AlNb3N2 (#194) (biaxial ε_∥ = -3%, (0001) plane) was studied in r2SCAN, where its strain normal to the (0001) plane equals 4.751 %.
ordered K0.5Na0.5TaO3 (#38) was studied in PBEsol (remark: doubtful), where its electron effective mass equals 0.39 m_e.
Within SevenNet-l3i5 (machine-learned potential), AlCo4Ti5 (#123) is found to have a volume of 13.7 Å³/atom.
Within r2SCAN, beta-lead dioxide (ε_biax = +3% in the (001) plane, all other strains zero) is found to have a reflectance at 589 nm of 20.82 %, a refractive index at 589 nm of 2.453, an extinction coefficient at 589 nm of 0.685, a refractive index at 193 nm of 1.725 and an extinction coefficient at 193 nm of 0.778. In experiments on unstrained PbO2 (P42/mnm), the refractive index is 2.229.
AlCoTi (#189) was studied in WC, where its density of states within about 0.2 eV of the Fermi level equals 0.502 states/eV per atom, its spin polarisation near the Fermi level equals 12.87 % and its largest spin moment on one atom equals 0.158 μB.
Within r2SCAN+D3(BJ), fluorite-type tin dioxide is found to have a formation energy of -1.69 eV/atom. In experiments on SnO2 (tetragonal, P42/mnm), the formation enthalpy is -577.6 kJ/mol (298.15 K).
Within r2SCAN+rVV10, C5H3At2N (Fmm2) is found to have a formation energy of 0.09 eV/atom.
Within HSE06+D3, C4H6S2 (#14) is found to have a density of 1.354 g/cm³, a mean distance to the nearest neighbour of 1.230 Å, a lattice constant a of 4.078 Å, a lattice constant b of 19.09 Å, a lattice constant c of 7.806 Å and a β of the conventional cell of 107.4 °.
Ru4IrPdGe2 (P-4m2) was studied in rev-vdW-DF2 (remark: doubtful: it includes the strain energy of another functional's geometry), where its formation energy equals 0.01 eV/atom.
Mg2Ge5ZnO8 (#99) (at 2 GPa) was studied in r2SCAN+rVV10, where its volume equals 13.0 Å³/atom.
NiCaO2 (#123) was studied in MACE-MPA-0 (machine-learned potential), where its volume equals 12.1 Å³/atom.
In5P2AsSb2 (I-4m2) was studied in PET-OMAD-S+D3(BJ) (machine-learned potential), where its elastic constant C44 equals 30.61 GPa, its Poisson's ratio (Hill average) equals 0.328, its Vickers hardness (empirical estimate) equals 3.297 GPa, its longitudinal speed of sound in a polycrystal equals 3.916 km/s, its transverse speed of sound in a polycrystal equals 1.980 km/s and its elastic Debye temperature equals 216.5 K.
Within r2SCAN+SOC, Ga2Hf3 (#127) (biaxial ε_∥ = +3%, (001) plane) is found to have a volume of 19.2 Å³/atom.
Within HSE03, Pt3IrZr2Si4 (#115) is found to have a density of states within about 0.2 eV of the Fermi level of 0.140 states/eV per atom.
BiInSb2Te6 (Imm2) (+2.4% shear strain between [001] and [010]) was studied in PBEsol, where its calculated band gap equals 0.00 eV.
Within WC, ordered Ga0.25Al0.75As (#160) (biaxial ε_∥ = -3%, (0001) plane) is found to have a volume of 22.2 Å³/atom.
Within r2SCAN, V2ErRb3O8 (#164) (remark: not the ground state) is found to have a magnetic moment of 0.21 μB/atom.
Within HSE06, Cr4Al (I4/m) is found to have a volume of 11.6 Å³/atom.
AgZr4Hf (#123) was studied in r2SCAN, where its elastic constant C33 equals 131.5 GPa, its elastic constant C44 equals 62.99 GPa, its Poisson's ratio (Hill average) equals 0.322, its longitudinal speed of sound in a polycrystal equals 4.304 km/s, its transverse speed of sound in a polycrystal equals 2.207 km/s and its elastic Debye temperature equals 262.5 K.
Within PBEsol, Zr2CuAl (P4/mmm) is found to have a density of states within about 0.2 eV of the Fermi level of 0.565 states/eV per atom, a mean Fermi velocity of 3.783 10⁵ m/s, a shear modulus (Hill average) of 53.15 GPa, a Young's modulus (Hill average) of 138.7 GPa, an elastic constant C11 of 164.1 GPa and an elastic constant C12 of 82.55 GPa.
Pb3S2Te (Immm) was studied in TPSS (remark: doubtful: it includes the strain energy of another functional's geometry), where its formation energy equals -0.48 eV/atom.
Within optPBE-vdW, MnRh2Se6 (#12) is found to have a density of states within about 0.2 eV of the Fermi level of 0.435 states/eV per atom, a spin polarisation near the Fermi level of -39.89 % and a largest spin moment on one atom of 1.769 μB.
Sr2GaP2O8F2 (P21/c) (-0.75% biaxial strain in the (001) plane) was studied in PET-OMAD-S+D3(BJ) (machine-learned potential), where its energy relative to the unstrained cell equals 0.696 meV/atom and its mean in-plane stress, positive in tension equals -1.206 GPa.
C7H3F2P (#11) was studied in r2SCAN+D3(BJ), where its volume equals 13.0 Å³/atom.